Mg14NiZn (Amm2); r2SCAN; ρ_calc 2.33 g/cm^3
Tl3Re2OCl10 (I4/mmm); r²SCAN+rVV10; ρ_calc 5.41 g/cm^3
BaPbP₂O₇ (Pnma, No. 62); r2SCAN; ρ_calc 4.98 g/cm^3
Sr5Ru4O15 (P-3c1); r2SCAN; ρ_calc 5.98 g/cm^3